HSE06+SOC run on As2S5 (C2/c), holes finished: S (300 K, doping 1e+18 cm⁻³) = 625 μV/K, S (300 K, doping 1e+19 cm⁻³) = 427 μV/K, S (300 K, doping 1e+20 cm⁻³) = 232 μV/K, S (300 K, doping 1e+21 cm⁻³) = 79 μV/K